Computed values

Q: What does r2SCAN give for monoclinic ScOF (scandium oxyfluoride) [P2₁/m]?
A: The formation energy per atom is -4.05 eV atom⁻¹.

Task: estimate the r2SCAN result for orthorhombic ordered TcSe₀.₅S₁.₅ [Imm2].
Answer: volume per atom 18.2 Å3/atom

Q: What does r2SCAN+rVV10 give for orthorhombic LaCoBe₂ [Cmmm]?
A: The mass density is 5.25 g/cm³, the cohesive energy of the solid is 4.06 eV atom⁻¹ and the DOS at the Fermi level is 0.54 per eV per atom.

Q: What does isotropic Eliashberg theory in r2SCAN give for BaIrSi3 [I4mm]?
A: The isotropic Eliashberg Tc is 1.1 K.

Q: What does r2SCAN+rVV10 give for tetragonal CaZnIn₂ [I4/mcm]?
A: The formation energy per atom is -0.30 eV atom⁻¹.

Task: estimate the HSE06 result for tetragonal SnS₂ (tin disulfide) [I4₁/amd].
Answer: computed minimum direct band gap 1.97 eV
In experiments on SnS2 (CdI2 type, P-3m1), the smallest direct gap is 2.88 eV (single crystal, forbidden direct transitions, optical absorption).

Task: estimate the r2SCAN result for orthorhombic Mn₂FeCoNi [Cmcm].
Answer: mass density 7.60 g/cm³, cohesive energy of the solid 4.26 eV atom⁻¹ and DOS at the Fermi level 0.57 per eV per atom

Q: What does r2SCAN give for orthorhombic ScNi₃B₂ [Imma]?
A: The rms group velocity of electrons at the Fermi energy is 2.95 10⁵ m/s and the intermediate plasma frequency ωp normalized to the smallest ωp is 1.2.

Q: What does r2SCAN give for rhombohedral Ba₃MgGa₅ [R32]?
A: The volume per atom is 30.3 Å3/atom.

Q: What does PBEsol, harmonic give for RbLa2CuTeSe3 [Cmcm] (element: Rb)?
A: The lowest zone-centre optic phonon wavenumber calculated with PBEsol (negative when imaginary) is 31 cm-1, the highest Γ-point phonon frequency without LO-TO splitting (PBEsol) is 206 cm-1, the minimum phonon wavenumber over wave vectors that double the unit cell (DFT-PBEsol, negative when imaginary) is 19 cm-1, the GGA-PBEsol frequency of the leading phonon instability (negative, 0 if absent) is 0 cm-1, the PBEsol highest phonon frequency ω_max is 217 cm-1 and the ⟨ωph⟩ from PBEsol is 109 cm-1.

Task: estimate the r2SCAN+rVV10 result for LiWO2N [Cc].
Answer: mass density 7.49 g/cm³, energy relative to competing phases 108 meV/atom and cohesive energy of the solid 5.86 eV atom⁻¹

Task: estimate the PBEsol result for cubic LiYAuTl [F4̄3m].
Answer: mass density 10.45 g/cm³

Q: What does r2SCAN give for tetragonal BaSrH₂I₂ [P4mm]?
A: The total magnetic moment per atom is 0.00 μB per atom.

Task: estimate the r2SCAN result for cubic Ni₂CuBe [Fm3̄m].
Answer: mass density 7.92 g/cm³, energy relative to competing phases 106 meV/atom, cohesive energy of the solid 4.38 eV atom⁻¹ and DOS at the Fermi level 0.23 per eV per atom

Q: What does r2SCAN give for orthorhombic ZrPtGe [Pnma]?
A: The localized surface plasmon resonance quality factor −ε1/ε2 at 633 nm is 0.00, the power reflection coefficient at 633 nm is 54 %, the daylight transmittance at a film thickness of 10 nm is 22 %, the variation of reflectance R with polarisation at 633 nm is 3 points, the mean imaginary relative permittivity ε″ due to interband transitions in the 800–2500 nm range is 26.5 and the volume-normalized absorption cross-section of a small spherical particle in water, averaged over λ = 700–1350 nm is 3.1 μm² per μm³.

Q: What does r2SCAN give for shandite-type Rh₃Pb₂Se₂?
A: The mass density is 10.42 g/cm³, the energy relative to competing phases is -2 meV/atom, the cohesive energy of the solid is 4.25 eV atom⁻¹ and the DOS at the Fermi level is 0.41 per eV per atom.
Experimentally, Rh3Pb2Se2 (R-3m) has a density of 10.76 g/cm³ (X-ray density).